Computed values

Calculations on Cu at an interstitial site in bixbyite indium sesquioxide [Ia-3, No. 206] (charge state +1) with HSE yield an on-site force constant of Cu (softest direction) of 4.4 eV/Å², an on-site force constant of Cu (intermediate direction) of 4.4 eV/Å² and an on-site force constant of Cu (stiffest direction) of 6.1 eV/Å².

Calculations on interstitial Cu in 3C-SiC [F-43m] (charge +1) with r²SCAN yield an on-site force constant of Cu (in any direction) of 15.0 eV/Å².

With HSE, we obtain for Cu at an interstitial site in zinc-blende GeSi (ordered cell, defect charge +1) (remark: its small supercell probably lowers the symmetry) an on-site force constant of Cu (softest direction) of 2.4 eV/Å², an on-site force constant of Cu (intermediate direction) of 2.4 eV/Å² and an on-site force constant of Cu (stiffest direction) of 2.5 eV/Å².

Calculations on Cu substituting for Al in aluminum arsenide (charge state -2) with GGA-PBEsol yield an on-site force constant of Cu (in any direction) of 6.1 eV/Å².

With r²SCAN, we obtain for Cu substituting for Al in alpha-aluminium oxide [R-3c, No. 167] (neutral defect with 2 unpaired electrons) an on-site force constant of Cu (softest direction) of 20.1 eV/Å², an on-site force constant of Cu (intermediate direction) of 23.3 eV/Å² and an on-site force constant of Cu (stiffest direction) of 23.3 eV/Å².